Computed values

Within RPBE//rev-vdW-DF2, ring fragment cyclo[CH(SiCl)CHCHCHCH] adsorbed on the Si-terminated CoSi2(111) facet (remark: the same calculation in rev-vdW-DF2 missed its lab check) is found to have a formation energy (against HCl(g), SiH4(g), CH4(g) and H2(g)) of 6.01 eV.

Within rev-vdW-DF2, the W cluster of 4 atoms on β-Si3N4(10-10) carrying 4.5 NH2/nm² and 4.5 NH/nm² (adsorbed without reacting with the surface) (remark: the same calculation in r2SCAN+rVV10 missed its lab check; rests on an intact structure that is metastable against reacting with the surface; the flat form isn't level) is found to have an energy of the heaped or upright form less the flat-lying form of -0.17 eV.

The zirconium–vacancy complex (Zr_Hf–V_O) in monoclinic hafnium oxide [P21/c] (O site type: 4 × Hf at mean 2.20 Å, spin polarization 1 μB at q = -1 and 0 μB at q = -2) was studied in HSE06 + one-dimensional multiphonon theory (remark: the spin is unsure; such values missed their lab check badly, and real capture can be far faster), where its direct multiphonon capture cross-section at 300 K (electron capture at charge -1) equals 4.8e-18 cm², its direct multiphonon capture cross-section at 150 K (electron capture at charge -1) equals 3.4e-19 cm², its direct multiphonon capture cross-section at 450 K (electron capture at charge -1) equals 1.9e-17 cm², its direct multiphonon capture coefficient at 300 K (electron capture at charge -1) equals 4.5e-11 cm³/s and its activation energy of the capture cross-section near 300 K (electron capture at charge -1) equals 0.09 eV.

The reaction C4H10O3P* + H* → BuPO3H2 at a full inhibitor layer of butylphosphonic acid (bound by BuPO3H2 + OH* → PC4H10O3* + H2O; 0.7 per nm²) on methylated amorphous SiO2 with 2.8 × 10¹⁴ Si-CH3/cm² and 1.4 × 10¹⁴ OH/cm² (SiOCH model) (in-plane cell area 1.45 nm²) was studied in HSE06-D3(BJ)//r2SCAN+rVV10 (remark: r2SCAN+rVV10 missed its lab check on layers' densities and losses; a lower path may exist; one patch of a glass that a learned potential made; the products lie above the transition state; the saddle may be that of another motion; the slab may have a lower form), where its activation barrier equals 1.35 eV.

oxygen interstitial (O_i) in amorphous Ga-Zn oxide with Ga:Zn = 2:1 (at a site where it rests at charge 0 as a peroxide ion, with O bonded to Ga at 1.92 Å, Zn at 1.96 Å, and O bonded to Ga at 1.87 Å) was studied in HISS (remark: a learned potential made the glass; not checked against measurements, and a related check on crystals missed; a single hole may be bound too weakly; one site in one model; a lower form of another sort isn't counted), where its transition level below conduction band (0/-1) equals 1.91 eV, its transition level below conduction band (-1/-2) equals 2.67 eV, its transition level above valence band (0/-1) equals 1.79 eV and its transition level above valence band (-1/-2) equals 1.03 eV.

Within ωB97M-V/SMD//B3LYP-D4, the second transition state in the aqueous oxidation of the Ge-Ge bond of GeH(GeH3)(OH)-GeH3 (a cluster model of germanium) by peracetic acid (3 further explicit waters, etchant at 1 mol/L, multistep oxidation; at this point: 2 H transfers) is found to have a Ge-Ge Wiberg bond order (bond to the leaving group) of 0.96, an intrinsic atomic orbital charge on the central Ge of 0.56 e and an intrinsic atomic orbital charge on the leaving Ge of 0.26 e.

A Ga atom (neighbours O at 1.84, 1.85, 1.85 and 1.89 Å; nearest metal Ga at 3.06 Å; 4.18 Å from the defect) at an O vacancy (charge +1; the missing O was bonded to 1 In, 1 Ga and 2 Zn; nearest metals Ga at 1.8 Å, Zn at 2.1 Å, In at 2.3 Å, Zn at 2.7 Å and Ga at 3.5 Å) in a-InGaZnO4 model prepared by cooling at 270 K/ps was studied in HSE06 on r2SCAN geometries (remark: not checked against measurements; a learned potential made the glass; it may ionize in a larger cell; this method's Ga and In couplings were 30 to 70% too small in two measured radicals; the isotropic part lacks core polarization; this form is never the stable one in HSE06), where its isotropic ⁶⁹Ga hyperfine coupling equals 77.1 MHz, its principal ⁶⁹Ga hyperfine value (smallest in size) equals 72.8 MHz, its principal ⁶⁹Ga hyperfine value (middle in size) equals 73.1 MHz and its principal ⁶⁹Ga hyperfine value (largest in size) equals 85.3 MHz.

Within PBEsol on r2SCAN geometries, La_i in a-SiOCN:H (11% H) (q = +1 e, averaged over the simulation cells) (remark: not checked against measurements; the glass is a bond-switching model; a lower path may be missing) is found to have a barrier to migrate 10 Å from its lowest site of 3.65 eV.